Computed values

Crystal & Symmetry & Theory & Formation energy [eV/atom] \\
\hline
Ba2CaSeO6 & Fm-3m, #225 & RPA@r2SCAN & -2.4 \\